First-principles data

Crystal & Space group & Case & Functional & Remark & Result \\
\hline
cubic Cr1 Mo1 & Fd$\bar{3}$m & (311) slab, 7.2 Å thick layer & HSE & - & work function Φ 3.89 eV \\
Si5C3 & I-42m & neutral C-on-Si antisite (4-fold site), 32-atom cell, C-rich & r²SCAN & - & defect formation enthalpy ΔH$_f$ -1.64 eV \\
BaSO4 & Pnma & (100) surface, 4.4 Å film & HSE & - & computed bandgap 6.56 eV \\
BaCaGa2Si2 & P63/mmc & neutral Ca vacancy, 36-atom cell & r²SCAN & - & average DOS within approximately ±0.4 eV of the Fermi level 0.320 states/eV per atom \\
Sc5RuPd4 & P4/mmm & (110) surface, 9.1 Å film & r²SCAN & - & mean distance to the closest neighbouring atom 2.725 Å; slab thickness between the outermost nuclei 6.994 Å; separation of the closest pair of atoms 2.606 Å \\
tetragonal Ag1 Au9 Mn2 & P4/mmm & neutral interstitial hydrogen atom, simulation box of 24 atoms & GGA-PBEsol & not the ground state & average DOS within approximately ±0.4 eV of the Fermi level 0.454 states/eV per atom; spin polarisation near the Fermi level -41.18 %; net spin magnetic moment per cell 17.54 Bohr magnetons; largest single-site spin moment (m$_{max}$) 4.166 Bohr magnetons \\
tetragonal Ag5 Mg1 Sc4 & P4/mmm & (110) slab, 9.4 Å thick layer & r2SCAN+D3(BJ)-ATM & - & work function Φ 3.68 eV \\
rhombohedral Al3 In4 P7 & R3m & neutral phosphorus-site vacancy (site 5 of 7), 42-atom simulation cell, with respect to the elemental phases & GGA-PBEsol & - & defect formation enthalpy ΔH$_f$ 2.24 eV \\
monoclinic Nb10 Ti1 & C2/m & - & HSE & - & computed bandgap 0.00 eV \\
orthorhombic S1 V1 & Pnma & (010) slab, 7.9 Å thick layer & r²SCAN & - & work function Φ 4.30 eV \\
trigonal F6 Mn2 Sn1 & P$\bar{3}$1m & - & r2SCAN+rVV10 & - & computed widest DOS gap near the Fermi level E$_F$ 2.511 eV; computed occupied-unoccupied gap 2.511 eV \\
tetragonal In1 Pd12 Y3 & P4/mmm & substitutional hafnium on the yttrium site (site 2 of 2), substituted fraction x = 1/6 & GGA-PBEsol & - & ΔE$_{sub}$ -0.36 eV \\
IrRh5Al6 & C2/m & Ga substituting for Al (next to 2 Ir and 6 Rh), 1 in 18 & GGA-PBEsol & - & average DOS within approximately ±0.4 eV of the Fermi level 0.342 states/eV per atom \\
Pb7S2Se5 & C2/m & neutral Pb vacancy (site 1 of 4), 42-atom cell & r²SCAN & - & average outward breathing displacement of the defect's nearest neighbours 0.069 Å; maximum change in position of a host atom 0.130 Å \\
AcOH & F-43m & N substituting for O, 1 in 8 & GGA-PBEsol & - & computed widest DOS gap near the Fermi level E$_F$ 2.694 eV; computed occupied-unoccupied gap 0.000 eV \\
NaCl-type GaTe & - & substitutional zinc on the gallium site, substituted fraction x = 1/27 & r2SCAN+SOC & doubtful & average DOS within approximately ±0.4 eV of the Fermi level 0.432 states/eV per atom \\